DFT results

According to HSE06, substitutional yttrium on the silicon site in β-silicon nitride in P6_3/m (charge state +1, S = 1, approximately Cs symmetry) has a total spin population on the N atoms of 2.00 electrons, a total spin population on the Si atoms of 0.00 electrons and a total spin population on the Y atoms of 0.00 electrons. According to HSE06, a pair made of the oxygen vacancy and antisite nitrogen on the oxygen sublattice in sinoite (disilicon dinitride oxide) (0 charge state, S = 1/2, symmetry close to Cs) has a total spin population on the N atoms of 0.98 electrons, a total spin population on the O atoms of 0.01 electrons and a total spin population on the Si atoms of 0.01 electrons.